Computed values

Within DFT-PBEsol, tetragonal NaLiRaSnTe4 (I-4, #82) is found to have a median energy of optical transitions of 3.963 eV.

CsIF6 (R-3m) was studied in TASK, where its median energy of optical transitions equals 9.864 eV.